Calculated properties

We ran r2SCAN meta-GGA on MnHf2 (space group C2/m) and found that its Fermi-level density of states is 0.72 per eV per atom.

When NaPdTeO6 (space group P-31c) is calculated with r2SCAN meta-GGA, the Fermi-level density of states is 0.50 per eV per atom.